DFT results

LiF(100), ligand transfer F* + Si(CH3)3(OCH3) → OCH3* + SiF(CH3)3, which hands OCH3 to a top Li atom (originally bonded to 5 F), 1.18 nm² surface cell | r2SCAN+rVV10 (remark: a surface atom is also pulled from its site; the product has a lower form) | d(O–Li) of the new bond in the product 1.80 Å